HSE06 ΔSCF on r²SCAN+rVV10 geometries gives an O atom (in C8H10O2Ru; bonded to C, and to Hf of the surface) of the adsorbed product of the step Ru(dmbd)(CO)3 → Ru(dmbd)(CO)2* + CO (dmbd = 2,3-dimethylbutadiene) on hydroxylated monoclinic HfO2(-111), with 2.3 terminal OH and 2.3 bridging OH per nm² (coverage 0.76 per nm²) (remark: its lab check passed, but had no case like this; the product may have lower forms) an O 1s core ionization energy (relative to the vacuum level of the surface with no adsorbate, calibrated using one experimental peak) of 538.01 eV and a binding energy offset of the oxygen 1s photoemission peak from the substrate's own peak of 2.82 eV.
PBEsol ΔSCF on r²SCAN+rVV10 geometries gives a surface O atom (bonded to 5 Mg, and to Ti of the adsorbate; 0.2 Å above the adsorbate-free surface's top heavy atom) beside intact adsorbed Ti(OiPr)4 on clean MgO(100) slab (at a coverage of 0.57/nm²) (remark: its lab check passed, but had no case like this) an O 1s core ionization energy (relative to the vacuum level of the surface with no adsorbate, calibrated using one experimental peak) of 535.31 eV and a binding energy offset of the oxygen 1s photoemission peak from the substrate's own peak of 1.27 eV.
PBEsol ΔSCF on r²SCAN+rVV10 geometries gives a surface O atom (bonded to H and Si, and to Mg of the adsorbate; 0.5 Å below the adsorbate-free surface's top heavy atom) beside the adsorbed product of the step O-Mg(EtCp)* + O3 → O-Mg(EtCpO3)* (earlier: Mg(EtCp)2 binds at O-H and loses EtCp as EtCpH) on α-cristobalite SiO2(101) with 4.9 Q³ silanols/nm² (at a coverage of 0.61/nm²) (remark: its lab check passed, but had no case like this; the product may have lower forms) an O 1s core ionization energy (relative to the vacuum level of the surface with no adsorbate, calibrated using one experimental peak) of 538.16 eV and a binding energy offset of the oxygen 1s photoemission peak from the substrate's own peak of 0.22 eV.
PBEsol ΔSCF on r²SCAN+rVV10 geometries gives a surface O atom (bonded to H and Ta, and to Al of the adsorbate; 1.0 Å below the adsorbate-free surface's top heavy atom) beside the adsorbed product of the step O-AlMe(OiPr)* + H2O → O-Al(OH)(OiPr)* + CH4 (earlier: AlMe2(OiPr) monomer binds at O-H and loses Me as CH4) on a-Ta2O5 functionalized with OH at 4.7 groups/nm² (at a coverage of 0.79/nm²) (remark: its lab check passed, but had no case like this; one small patch, and a learned potential made the glass; the surface is metastable, as it has a lower form; the product may have lower forms) an O 1s core ionization energy (relative to the vacuum level of the surface with no adsorbate, calibrated using one experimental peak) of 536.99 eV and a binding energy offset of the oxygen 1s photoemission peak from the substrate's own peak of 1.65 eV.
r²SCAN ΔSCF on r²SCAN+rVV10 geometries predicts that a surface O atom (bonded to 3 Ti, and to Si of the adsorbate; 0.1 Å above the adsorbate-free surface's top heavy atom) beside the adsorbed product of the step O-H* + SiH3(NiPr2) → O-SiH3* + HNiPr2 on TiN(111), with a full layer of O in the places of the next N, and H on one O in three (coverage 1.08 per nm²) (remark: its lab check passed, but had no case like this; an idealized termination; the product may have lower forms) has an EB(O 1s) (EF = 0, calibrated to one experimental line) of 531.98 eV.
PBEsol ΔSCF on r²SCAN+rVV10 geometries gives a surface O atom (bonded to 2 Ti; 1.4 Å below the adsorbate-free surface's top heavy atom) beside intact adsorbed butanal on hydroxyl-covered anatase TiO2(001) with a terminal OH density of 4.7 × 10¹⁴ cm⁻² (at a coverage of 0.78/nm²) (remark: the real surface's full reconstruction is left out; at best metastable, as a reacted form is lower; a bond of the surface opens) an O 1s core ionization energy (relative to the vacuum level of the surface with no adsorbate, calibrated using one experimental peak) of 535.68 eV and a binding energy offset of the oxygen 1s photoemission peak from the substrate's own peak of -0.01 eV.
PBEsol ΔSCF on r²SCAN+rVV10 geometries predicts that an O atom (in C2H3O2; bonded to C, and to Zn of the surface; one of 2 alike) of the adsorbed product of the step OH* + AcOH → OAc* + H2O on hydroxylated wurtzite ZnO(0001), with 5.6 bridging OH per nm² (coverage 0.92 per nm²) (remark: the slab has an unscreened polarization field; the slab's own field lowers the top's lines by roughly 0.2 eV against the substrate's; the product may have lower forms) has an O 1s core ionization energy (relative to the vacuum level of the surface with no adsorbate, calibrated using one experimental peak) of 535.13 eV and a binding energy offset of the oxygen 1s photoemission peak from the substrate's own peak of 1.61 eV.
r²SCAN ΔSCF on r²SCAN+rVV10 geometries gives a surface O atom (bonded to Al, and to W of the adsorbate; level with the adsorbate-free surface's top heavy atom) beside the adsorbed product of the step O-H* + WF6 → O-WF5* + HF on OH/H-terminated AlN(10-10) (one OH on each top-layer Al, one H on each top-layer N) (at a coverage of 1.08/nm²) (remark: its lab check passed, but had no case like this; the surface is metastable, as it has a lower form; the product may have lower forms) an O 1s core ionization energy (relative to the vacuum level of the surface with no adsorbate, calibrated using one experimental peak) of 537.03 eV.
HSE06 ΔSCF on r²SCAN+rVV10 geometries predicts that a surface O atom (bonded to H and 3 Y; 0.3 Å below the adsorbate-free surface's top heavy atom) beside reacted SiMe3Cl (split into C3H9Si (on O) and Cl (on Y)) on surface-hydroxylated bixbyite-structured Y2O3(111) bearing 3.1 bridge-bonded OH per nm² (at a coverage of 0.52/nm²) (remark: its lab check passed, but had no case like this; other products may be lower) has an O 1s core ionization energy (relative to the vacuum level of the surface with no adsorbate, calibrated using one experimental peak) of 535.96 eV and a binding energy offset of the oxygen 1s photoemission peak from the substrate's own peak of 3.15 eV.
RPBE ΔSCF on r²SCAN+rVV10 geometries predicts that an O atom (bonded to C and Si, and to Cu of the surface; one of 2 alike) of intact adsorbed SiMe(OMe)3 on pristine Cu(111) (at a coverage of 1.14/nm²) (remark: its lab check passed, but had no case like this; the hole is probably overscreened in this small cell) has an EB(O 1s) (EF = 0, calibrated to one experimental line) of 532.89 eV.
r²SCAN ΔSCF on r²SCAN+rVV10 geometries gives an O atom (in C5MoO5; bonded to C; one of 5 alike) of reacted Mo(CO)6 (split into C5MoO5 (on O) and CO (on W)) on W(110) surface with a 1/2 ML (2×1) oxygen overlayer in threefold sites (at a coverage of 0.88/nm²) (remark: its lab check passed, but had no case like this; other products may be lower) an EB(O 1s) (EF = 0, calibrated to one experimental line) of 532.52 eV.
HSE06 ΔSCF on r²SCAN+rVV10 geometries predicts that a surface O atom (bonded to Zn and 2 Ga, and to Ta of the adsorbate; 0.6 Å below the adsorbate-free surface's top heavy atom) beside the adsorbed product of the step O-H* + O-Ta(NtBu)(NEt2)2* → (O)2Ta(NtBu)(NEt2)* + HNEt2 (earlier: Ta(NtBu)(NEt2)3 binds at O-H and loses NEt2 as HNEt2) on a-InGaZnO4 functionalized with OH at 6.9 groups/nm² (at a coverage of 0.86/nm²) (remark: its lab check passed, but had no case like this; one small patch, and a learned potential made the glass; the surface is metastable, as it has a lower form; the product may have lower forms) has an O 1s core ionization energy (relative to the vacuum level of the surface with no adsorbate, calibrated using one experimental peak) of 535.02 eV and a binding energy offset of the oxygen 1s photoemission peak from the substrate's own peak of 0.48 eV.
PBEsol ΔSCF on r²SCAN+rVV10 geometries predicts that an O atom (bonded to C, and to Si of the surface; O-C 1.33 Å, O-surface Si 1.71 Å; one of 2 alike) of intact adsorbed dicobalt hexacarbonyl tert-butylacetylene on bare β-Si3N4 (0001) surface (at a coverage of 0.67/nm²) (remark: its lab check passed, but had no case like this; the surface is metastable, as it has a lower form; partly dissociated, with a bond stretched by over 18%; at best metastable, as a reacted form is lower; a bond of the surface opens; less sure, as electrons probably drifted into a level that the hole pulls down) has an O 1s core ionization energy (relative to the vacuum level of the surface with no adsorbate, calibrated using one experimental peak) of 537.70 eV.
PBEsol ΔSCF on r²SCAN+rVV10 geometries predicts that an O atom (bonded to C; O-C 1.17 Å; one of 2 alike) of intact adsorbed Mo(CO)6 on pristine Pd(111) (at a coverage of 0.95/nm²) (remark: its lab check passed, but had no case like this; at best metastable, as a reacted form is lower) has an EB(O 1s) (EF = 0, calibrated to one experimental line) of 531.36 eV.
PBEsol ΔSCF on r²SCAN+rVV10 geometries predicts that a surface O atom (bonded to 2 Zr, and to P of the adsorbate; 0.2 Å above the adsorbate-free surface's top heavy atom) beside reacted PCl3 (split into Cl2P (on O and Zr) and Cl (on Zr)) on bare monoclinic ZrO2(-111) (coverage 0.75 per nm²) (remark: its lab check passed, but had no case like this; other products may be lower) has an O 1s core ionization energy (relative to the vacuum level of the surface with no adsorbate, calibrated using one experimental peak) of 537.30 eV and a binding energy offset of the oxygen 1s photoemission peak from the substrate's own peak of 1.96 eV.
r²SCAN ΔSCF on r²SCAN+rVV10 geometries predicts that a surface O atom (bonded to 2 Ga, and to Zn of the adsorbate; 0.4 Å above the adsorbate-free surface's top heavy atom) beside reacted ZnEt2 (split into C2H5Zn (on Ga and O) and C2H5 (on Ga)) on bare β-Ga2O3 (010) surface (at a coverage of 0.73/nm²) (remark: its lab check passed, but had no case like this; the surface is metastable, as it has a lower form; other products may be lower) has an O 1s core ionization energy (relative to the vacuum level of the surface with no adsorbate, calibrated using one experimental peak) of 537.29 eV, a binding energy offset of the oxygen 1s photoemission peak from the substrate's own peak of 0.95 eV, an initial-state contribution to the O 1s core-level shift relative to the substrate peak of 1.06 eV and a final-state relaxation term in BE(O 1s) − BE(substrate O 1s) of -0.11 eV.
r²SCAN ΔSCF on r²SCAN+rVV10 geometries predicts that a surface O atom (bonded to H and 2 Al, and to Co of the adsorbate; donating 2 H bonds to O; level with the adsorbate-free surface's top heavy atom) beside the adsorbed product of the step O-H* + CoCp(CO)2 → O-Co(CO)2* + CpH on hydroxylated α-Al2O3(0001), with 15.3 bridging OH per nm² (coverage 0.73 per nm²) (remark: its lab check passed, but had no case like this; the product may have lower forms) has an O 1s core ionization energy (relative to the vacuum level of the surface with no adsorbate, calibrated using one experimental peak) of 536.32 eV, a binding energy offset of the oxygen 1s photoemission peak from the substrate's own peak of 2.08 eV, an initial-state contribution to the O 1s core-level shift relative to the substrate peak of 1.76 eV and a final-state relaxation term in BE(O 1s) − BE(substrate O 1s) of 0.32 eV.
PBEsol ΔSCF on r²SCAN+rVV10 geometries predicts that an O atom (in C2H3O; bonded to C, and to Pt of the surface) of reacted acetic acid (split into C2H3O (on O and Pt) and OH (on Pt)) on Pt(111), with a quarter layer of O in fcc hollows (2×2) (coverage 0.94 per nm²) (remark: other products may be lower) has an EB(O 1s) (EF = 0, calibrated to one experimental line) of 530.97 eV.
RPBE ΔSCF on r²SCAN+rVV10 geometries gives an O atom (bonded to C and Si) of intact adsorbed Si(nPr)(OMe)3 on Ru(0001) with one hcp-bound O atom per four top-layer Ru atoms (2×2 periodicity) (at a coverage of 0.57/nm²) (remark: its lab check passed, but had no case like this) an EB(O 1s) (EF = 0, calibrated to one experimental line) of 532.67 eV.
LAK ΔSCF on r²SCAN geometries predicts that an O atom (bonded to 2 Hf at 2.06 to 2.11 Å and 1 Zr at 2.07 Å; 2.4 Å from the defect's centre; 3.6 Å into the orthorhombic Hf0.5Zr0.5O2 from the electrode's outer plane that the polarization points away from) at F on O's site (1.4 Å outside the electrode's outer plane that the polarization points away from) in a stack of Hf0.5Zr0.5O2 (orthorhombic) between TiN(111) contacts (remark: atoms' shifts narrowly missed their lab check; one small model of the interface; atoms move off their sites; the stack's own moments are left out; the oxide's binding energies are probably too high) has an O 1s core-electron binding energy (CEBE) from the Fermi level, with one-line calibration to experiment of 531.15 eV.
r²SCAN ΔSCF on r²SCAN+rVV10 geometries gives a surface O atom (bonded to 3 In, and to Hf of the adsorbate; 0.7 Å below the adsorbate-free surface's top heavy atom; one of 2 alike) beside reacted HfCl4 (split into Cl3Hf (on In and O) and Cl (on In)) on hydroxylated bixbyite In2O3(111), with 3.4 bridging OH per nm² (coverage 0.56 per nm²) (remark: its lab check passed, but had no case like this; other products may be lower) an O 1s core ionization energy (relative to the vacuum level of the surface with no adsorbate, calibrated using one experimental peak) of 534.29 eV, a binding energy offset of the oxygen 1s photoemission peak from the substrate's own peak of 0.42 eV, an initial-state contribution to the O 1s core-level shift relative to the substrate peak of 0.40 eV and a final-state relaxation term in BE(O 1s) − BE(substrate O 1s) of 0.02 eV.
PBEsol ΔSCF on r²SCAN+rVV10 geometries predicts that an O atom (bonded to C, and to 2 Co of the surface) of intact adsorbed tBuCOOH on pristine Co(0001) (at a coverage of 1.19/nm²) (remark: its lab check passed, but had no case like this) has an EB(O 1s) (EF = 0, calibrated to one experimental line) of 532.72 eV.
HSE06 ΔSCF on r²SCAN+rVV10 geometries gives an O atom (in C2H6AlO; bonded to H and Al, and to La of the surface; accepting 2 H bonds from O) of the adsorbed product of the step O-AlEt2* + H2O → O-AlEt(OH)* + C2H6 (earlier: AlEt3 monomer binds at O-H and loses Et as C2H6) on hydroxylated h-La2O3(0001) with 10.0 OH nm⁻² (at a coverage of 0.83/nm²) (remark: its lab check passed, but had no case like this; one of several forms of this termination; the surface is metastable, as it has a lower form; the product may have lower forms; a little less sure, as it converged slowly) an O 1s core ionization energy (relative to the vacuum level of the surface with no adsorbate, calibrated using one experimental peak) of 535.89 eV.
r²SCAN ΔSCF on r²SCAN+rVV10 geometries gives an O atom (in C2CoNO3; bonded to C; O-C 1.14 Å) of reacted Co(CO)3(NO) (split into C2CoNO3 (on Ir) and CO (on Ir)) on pristine Ir(111) (at a coverage of 0.98/nm²) (remark: its lab check passed, but had no case like this; other products may be lower; a charge-transfer final state, so the main line may lie higher) an EB(O 1s) (EF = 0, calibrated to one experimental line) of 532.17 eV.
PBEsol ΔSCF on r²SCAN+rVV10 geometries gives an O atom (bonded to Mo) of intact adsorbed MoO2Cl2 on bare Si0.5Ge0.5(100) slab with surface dimers buckled in a p(2 × 2) pattern (at a coverage of 0.82/nm²) (remark: its lab check passed, but had no case like this; one random arrangement of the alloy; at best metastable, as a reacted form is lower; less sure, as electrons probably drifted into a level that the hole pulls down) an O 1s core ionization energy (relative to the vacuum level of the surface with no adsorbate, calibrated using one experimental peak) of 536.00 eV.
RPBE ΔSCF on r²SCAN+rVV10 geometries predicts that an O atom (bonded to H and C, and to Ta of the surface) of intact adsorbed CF3COOH on TaN(100) (cubic, clean, distorted) (at a coverage of 0.65/nm²) (remark: its lab check passed, but had no case like this; the thin slab distorts; the surface is metastable, as it has a lower form; the slab is probably too thin, so it may be 0.4 eV off) has an EB(O 1s) (EF = 0, calibrated to one experimental line) of 533.21 eV.
r²SCAN ΔSCF on r²SCAN+rVV10 geometries gives a surface O atom (bonded to 3 Mo, and to Hf of the adsorbate; 0.3 Å above the adsorbate-free surface's top heavy atom) beside reacted Hf(MeCp)2Me(OMe) (split into C13H17HfO (on Mo and O) and CH3 (on Mo)) on Mo(110), with half a layer of O in threefold hollows (2×1) (coverage 0.55 per nm²) (remark: its lab check passed, but had no case like this; other products may be lower) an EB(O 1s) (EF = 0, calibrated to one experimental line) of 530.79 eV.
RPBE ΔSCF on r²SCAN+rVV10 geometries predicts that an O atom (bonded to C; one of 7 alike) of intact adsorbed Co2(CO)8 on clean Si-Co-Si trilayer-terminated CoSi2(111) (at a coverage of 0.91/nm²) (remark: its lab check passed, but had no case like this; at best metastable, as a reacted form is lower; a charge-transfer final state, so the main line may lie higher) has an EB(O 1s) (EF = 0, calibrated to one experimental line) of 533.06 eV.
RPBE ΔSCF on r²SCAN+rVV10 geometries gives an O atom (in CO; bonded to C, and to 2 Ta of the surface) of reacted W(CO)6 (split into C5O5W (on Ta) and CO (on Ta)) on pristine Ta(110) (at a coverage of 0.81/nm²) (remark: its lab check passed, but had no case like this; other products may be lower) an EB(O 1s) (EF = 0, calibrated to one experimental line) of 531.71 eV.
PBEsol ΔSCF on r²SCAN+rVV10 geometries predicts that an O atom (bonded to C and Si; one of 2 alike) of intact adsorbed Si(OEt)4 on pristine C54 TiSi2(001) (at a coverage of 0.64/nm²) (remark: its lab check passed, but had no case like this; the thin slab distorts; the surface is metastable, as it has a lower form) has an EB(O 1s) (EF = 0, calibrated to one experimental line) of 532.09 eV.